DFT results

We ran r2SCAN+rVV10 on orthorhombic Ba₂InSe₅Ti in Cmc2₁ and found that its largest spin magnetic moment in an atom-centered sphere is 0.85 μB, its splitting between spin-up and spin-down bands averaged over the top 1 eV of filled states is 0.001 eV, its splitting between spin-up and spin-down bands averaged over the bottom 1 eV of empty states is 0.007 eV and its energy of the lowest competing magnetic order relative to the lowest altermagnetic order is -0.1 meV per magnetic atom.

When rhombohedral Ba₂GaInPt₆ in R3̄m is calculated with r2SCAN, the enthalpy of formation is -0.73 eV atom⁻¹.

When tetragonal CaGaRh₂Sn in P4/nmm is calculated with r2SCAN, the spectral reflectance R(λ) at 450 nm is 52 %, the spectral reflectance R(λ) at 550 nm is 57 %, the spectral reflectance R(λ) at 633 nm is 58 % and the spectral reflectance R(λ) at 650 nm is 58 %.

We ran r2SCAN+U+rVV10 on CsPb2CrBr8 in P-1 and found that its m*h (10° off [011]) is 0.88 m0, its hole effective mass at 11 degrees from the direction perpendicular to the bc plane is 5.0 m0 and its m*h (12° off [011̄]) is 6.5 m0.

When tetragonal S₄ScY₄ in I4/m is calculated with r2SCAN, the spectral reflectance R(λ) at 450 nm is 42 %, the spectral reflectance R(λ) at 550 nm is 57 %, the spectral reflectance R(λ) at 633 nm is 68 % and the spectral reflectance R(λ) at 650 nm is 69 %.

We ran r2SCAN+U on Gd4Fe4O11 in P1 and found that its closest Fe–O contact distance is 1.96 angstrom and its closest Gd–O contact distance is 2.19 angstrom.

When orthorhombic Al₂GaZr₂ in Fdd2 is calculated with r2SCAN, the spectral reflectance R(λ) at 450 nm is 49 %, the spectral reflectance R(λ) at 550 nm is 49 %, the spectral reflectance R(λ) at 633 nm is 52 % and the spectral reflectance R(λ) at 650 nm is 52 %.

We ran r2SCAN on rhombohedral As₃Sn in R3̄m and found that its real permittivity ε′ at 633 nm is 11 and its optical dielectric constant (imaginary part, 633 nm) is 18.

We ran r2SCAN on tetragonal La₅SrZn₄ in P4/mmm (remark: metallic, and in good metals electrons carry most of the heat) and found that its B/G is 1.75, its longitudinal acoustic velocity is 3.24 km/s, its transverse sound velocity is 1.85 km/s, its vm is 2.05 km/s, its Debye temperature is 196 K and its κ_min is 0.40 W/(m·K).

When cubic CrHf₂Ir in Fm3̄m is calculated with r2SCAN, the Js is 0.15 T and the spin polarisation at the Fermi level is -84 %.

When Ni2InAl in P63/mmc is calculated with r2SCAN, the atomic volume is 14.1 Å^3/atom.

We ran r2SCAN on tetragonal IrNi₂Ta₂ in P4/mbm and found that its interband ε2 at 0.5 eV is 29, its interband ε2 at 0.75 eV is 26, its interband ε2 at 1 eV is 29, its interband ε2 at 1.25 eV is 30, its interband ε2 at 1.5 eV is 28 and its interband ε2 at 2 eV is 19.

When monoclinic C₁₄H₁₃NO in Pc is calculated with r2SCAN+rVV10, the calculated lowest direct bandgap is 2.42 eV.

We ran r2SCAN on tetragonal Ni₅SbZn in P4/mmm and found that its mean Bader atomic volume of nickel is 12.0 Å³, its mean Bader atomic volume of zinc is 10.4 Å³ and its mean Bader atomic volume of antimony is 20.0 Å³.

We ran r2SCAN on Zr5Ge2Sb in I4/mcm and found that its volume-normalized absorption cross section of a small nanosphere in water (400–700 nm) is 15 μm²/μm³ and its volume-normalized absorption cross section of a small nanosphere in water (700–1350 nm) is 6.7 μm²/μm³.

We ran r2SCAN on triclinic FO₃SeYb in P1̄ and found that its energy offset ΔE to the next same-spin valence band is 0.13 eV.

We ran r2SCAN on AgVF6 in R-3m and found that its Ag 4d PDOS per atom integrated over occupied states is 9.9, its barycentre of the filled part of the Ag 4d band referenced to the valence band edge Ev is -0.23 eV, its V 3d PDOS per atom integrated over occupied states is 2.6, its barycentre of the filled part of the V 3d band referenced to the valence band edge Ev is -5.20 eV, its F 2p PDOS per atom integrated over occupied states is 5.5 and its barycentre of the filled part of the F 2p band referenced to the valence band edge Ev is -3.53 eV.

We ran r2SCAN+rVV10 on triclinic C₁₁H₁₁CaNO₇ in P1̄ and found that its C44 is 6.6 GPa, its C55 is 5.8 GPa, its C66 is 19.4 GPa, its C14 is 0.5 GPa, its C15 is 6.4 GPa and its C16 is -6.7 GPa.

We ran r2SCAN+rVV10 on K3BP2 in C2/c and found that its main component Vzz of the EFG tensor at B is -2.92 ×10²¹ V/m², its quadrupole asymmetry parameter for boron is 0.00, its magnitude of the B quadrupole coupling constant is 2.86 MHz, its highest zero-field quadrupole resonance frequency of the B nuclei is 1.43 MHz, its main component Vzz of the EFG tensor at P is -2.09 ×10²¹ V/m² and its quadrupole asymmetry parameter for phosphorus is 0.06.

When rhombohedral LuO₁₃Pb₄Sb₃ in R3m is calculated with r2SCAN, the magnitude of the Sb quadrupole coupling constant is 174 MHz and the highest zero-field quadrupole resonance frequency of the Sb nuclei is 52.2 MHz.

When monoclinic Cs₃O₃PS in P2₁/m is calculated with HSE06, the calculated E_gap is 5.03 eV.

When VMnCoGe in F-43m is calculated with r2SCAN, the closest Mn–Ge contact distance is 2.49 angstrom, the closest V–Co contact distance is 2.49 angstrom and the closest V–Mn contact distance is 2.49 angstrom.

We ran r2SCAN on hexagonal AuC₂SY₄ in P6̄m2 and found that its band center ε_3p − EF of occupied S states is -4.12 eV.

We ran HSE06 on tetragonal BrCl₂CsEu in P4/mbm and found that its calculated lowest direct bandgap is 3.19 eV.